DFT results

clean molybdenum (110) surface, reaction Mo(cht)(CO)3 → Mo(cht)(CO)2* + CO* (Mo(cht)(CO)3 = tricarbonyl(cycloheptatriene)molybdenum) at a full inhibitor layer of aniline (bound by aniline → C6H6N* + ½ H2; 2.6 per nm²), 1.54 nm² surface unit cell by r²SCAN+rVV10 → atoms-in-molecules (AIM) charge of the reacting C atom at the transition state 0.31 e
clean copper (111) surface, reaction Ru(acac)3 → C15H20O6Ru* + H* (by C-H scission; Ru(acac)3 = tris(acetylacetonato)ruthenium), 1.48 nm² surface unit cell by r²SCAN+rVV10 → atoms-in-molecules (AIM) charge of the reacting C atom at the transition state -0.12 e, atoms-in-molecules (AIM) charge of the reacting H atom at the transition state -0.11 e